Simulation summary

DFT (r2SCAN) run on NbNiAu [#12] finished: R at λ = 450 nm = 55 %, R at λ = 550 nm = 55 %, R at λ = 633 nm = 56 %, R at λ = 650 nm = 56 %
r²SCAN+rVV10 run on AlHSe [#58] finished: ⟨q_Bader⟩(Al) = 2.23 e, ⟨q_Bader⟩(H) = -0.72 e, ⟨q_Bader⟩(Se) = -1.51 e
DFT (r2SCAN) run on LaPtZn₂Ge [#44] finished: calculated E_g (with SOC) = 0.00 eV
r²SCAN+rVV10 run on Sn2Se2S [Cmc21] finished: ρ × λ (worst axis) = 36.6 ×10⁻¹⁶ Ω m²
r²SCAN + spin-orbit coupling run on VCoRhZn [#99] finished: Co orbital moment for magnetization along the c axis = 0.051 Bohr magnetons, Rh orbital moment for magnetization along the c axis = 0.002 Bohr magnetons, Co orbital moment for magnetization along the a axis = 0.050 Bohr magnetons, Rh orbital moment for magnetization along the a axis = 0.004 Bohr magnetons
r²SCAN+rVV10 run on InGa₂UCl₈ [#10] finished: DOS effective mass m_d* of the conduction band = 18 m0, effective DOS N_c (T = 300 K) = 1.9e+21 per cm³, splitting between the lowest CB and the next like-spin CB = 0.06 eV, hole effective mass = 4.7 m0, m_h* (∥ layers) = 4.8 m0, valence band DOS mass = 3.8 m0
r²SCAN+rVV10 run on C₉H₇Cl₂NO [#2] finished: calculated minimum direct energy gap = 2.06 eV
DFT (r2SCAN) run on Hf₂Ir₅Ga [#55] finished: ⟨q_Bader⟩(Hf) = 1.89 e, ⟨q_Bader⟩(Ir) = -0.86 e, ⟨q_Bader⟩(Ga) = 0.54 e
DFT (r2SCAN) run on HfMoGe [#62] finished: unsigned quadrupole coupling constant (QCC) of Mo = 3.53 MHz, highest nuclear quadrupole resonance frequency of molybdenum = 0.992 MHz, V_zz at the Ge nucleus = -3.65 ×10²¹ V/m², EFG asymmetry parameter η at the Ge site = 0.04, unsigned quadrupole coupling constant (QCC) of Ge = 17.3 MHz, highest nuclear quadrupole resonance frequency of germanium = 2.88 MHz
DFT (r2SCAN) run on Y₂Ir₃Si [#194] finished: V_zz at the Y nucleus = 3.48 ×10²¹ V/m², EFG asymmetry parameter η at the Y site = 0.00, V_zz at the Si nucleus = -1.66 ×10²¹ V/m², EFG asymmetry parameter η at the Si site = 0.00
r²SCAN+rVV10 run on AuSbPo [C2/c] finished: electronic DOS at the Fermi energy = 0.048 per eV per atom
DFT (r2SCAN) run on Fe3Co3Si2 [R3m] finished: interband contribution to ε_2 at 3 eV = 13, interband contribution to ε_2 at 5 eV = 6.7
DFT (r2SCAN) run on Mg₅HfIr₆ [#65] finished: ⟨q_Bader⟩(Mg) = 1.62 e, ⟨q_Bader⟩(Hf) = 1.80 e, ⟨q_Bader⟩(Ir) = -1.65 e
hybrid DFT (HSE06) run on germanium ditelluride (GeTe₂) [#72] finished: calculated energy band gap = 0.0 eV [experiment: GeTe2 (phase not stated): optical gap = 0.81 eV (film, annealed at 160 °C, partly crystallised, Tauc plot)]
r²SCAN shifted to the HSE06 gap run on KNpF₅ [#15] finished: index of refraction for c-polarized light (589 nm) = 1.37, refractive index at 589 nm for light polarized along b = 1.42, refractive index n at 589 nm for polarisation normal to (100) = 1.42
hybrid DFT (HSE06) run on CuSnSbSe₃ [#11] finished: calculated minimum direct energy gap = 0.84 eV, calculated E_g (with SOC) = 0.67 eV, calculated minimum vertical band gap in the presence of SOC = 0.77 eV
DFT (r2SCAN) run on Y₄Al₂O [#139] finished: L* value = 75, a* coordinate in CIELAB color space = 4, b* (CIELAB color) = 2, chroma in the CIE L*a*b* colour space = 4
r²SCAN+rVV10 run on Pr4As3 [I-43d] finished: interband contribution to ε_2 at 3 eV = 9.8, interband contribution to ε_2 at 5 eV = 9.8
DFT (r2SCAN) run on La₂Pd₆BAs [#166] finished: V_zz at the La nucleus = -0.52 ×10²¹ V/m², EFG asymmetry parameter η at the La site = 0.00, unsigned quadrupole coupling constant (QCC) of La = 2.61 MHz, highest nuclear quadrupole resonance frequency of lanthanum = 0.560 MHz, V_zz at the B nucleus = -0.05 ×10²¹ V/m², EFG asymmetry parameter η at the B site = 0.00
DFT (r2SCAN) run on NiAs-type iron mononitride [#194] finished: average atomic basin volume of iron from Bader analysis = 7.5 Å³, average atomic basin volume of nitrogen from Bader analysis = 9.8 Å³
GW (G0W0 from HSE06) run on Ga4BiAs3 [P-43m] finished: calculated minimum direct energy gap = 0.40 eV, QP renormalization factor Z_VBM = 0.75, quasiparticle renormalization factor Z at the CBM = 0.76
DFT (r2SCAN) run on Y6CuZn5 [Immm] finished: R at λ = 450 nm = 47 %, R at λ = 550 nm = 47 %, R at λ = 633 nm = 48 %, R at λ = 650 nm = 48 %
DFT (r2SCAN) run on ScZr₂ [#12] finished: ρ × λ (worst axis) = 28.9 ×10⁻¹⁶ Ω m²
DFT (r2SCAN) run on HfTiMnFe [#99] finished: number of 5d electrons per hafnium atom in filled states = 3.2, occupied Hf 5d band center relative to the Fermi level = -2.20 eV, number of 3d electrons per titanium atom in filled states = 2.9, occupied Ti 3d band center relative to the Fermi level = -1.75 eV, number of 3d electrons per manganese atom in filled states = 5.7, occupied Mn 3d band center relative to the Fermi level = -2.43 eV
r²SCAN+U run on vanadium dioxide(M) finished: fully spin-polarised energy range at the top of the valence band = 0.85 eV, opposite-spin conduction band edge above the CBM = 0.92 eV
DFT (r2SCAN) run on La₁₀S₁₉ [#86] finished: m_e* in the ab plane = 0.40 m0, electron effective mass along c = 0.72 m0
DFT (r2SCAN) run on CoRh2Ga4 [R-3m] finished: number of 3d electrons per cobalt atom in filled states = 7.9, occupied Co 3d band center relative to the Fermi level = -1.79 eV, number of 4d electrons per rhodium atom in filled states = 8.4, occupied Rh 4d band center relative to the Fermi level = -2.88 eV, number of 4s electrons per gallium atom in filled states = 1.0, occupied Ga 4s band center relative to the Fermi level = -7.32 eV
DFT (r2SCAN) run on MgHfPdAg [#216] finished: electronic DOS at the Fermi energy = 0.57 per eV per atom
r²SCAN+rVV10 run on Tl₂Au₂P₂Se₆ [#12] finished: C11 = 40.6 GPa, C12 = 17.1 GPa, C13 = 26.3 GPa, C22 = 51.4 GPa, C23 = 11.7 GPa, C33 = 82.0 GPa
DFT (r2SCAN) run on Y₄P₂SeS [#10] finished: d_NN(Y–P) = 2.76 Å, d_NN(Y–S) = 2.88 Å, d_NN(Y–Se) = 2.91 Å
DFT (r2SCAN) run on K₂LiSnF₆ [#166] finished: calculated minimum vertical band gap in the presence of SOC = 2.76 eV
DFT (r2SCAN) run on ScZrAg₄ [#123] finished: unsigned quadrupole coupling constant (QCC) of Zr = 14.4 MHz, highest nuclear quadrupole resonance frequency of zirconium = 4.31 MHz